Calculated properties

[r2SCAN] MgAuSe2O6 in C2/m, #12 (remark: without LO-TO splitting): highest-frequency Γ mode without LO–TO splitting = 925 1/cm
[r2SCAN] Sc2VO8As in I-4m2, #119 (remark: without LO-TO splitting): highest-frequency Γ mode without LO–TO splitting = 937 1/cm